Task: estimate the DFT-PBEsol result for InGa3P4 (space group Pm-3m) (remark: doubtful: the cell and its end members may not have kept one structure).
Answer: energy of mixing from InP and GaP in the Fm-3m structure 41.66 meV/atom